Simulation summary

At the r2SCAN+rVV10 level, an orthorhombic (Pca2_1) Hf<sub>0.5</sub>Zr<sub>0.5</sub>O<sub>2</sub>(001) ferroelectric capacitor with Ti-terminated TiN(111) electrodes at zero bias (8 cation planes thick, ordered alloy, rock-salt TiN strained to fit the film, single domain, polarization counted from cubic fluorite, with Sn in place of all the outermost cations at its top interface, polarized toward the top interface, at the interface that the polarization points away from) (remark: not checked against measurements; an interface reacted) shows an areal density of contacts from the film's Hf to the electrode's Ti of 12.6 per nm², a shortest length of contacts from the film's Hf to the electrode's Ti of 2.96 Å and a mean length of contacts from the film's Hf to the electrode's Ti of 3.42 Å.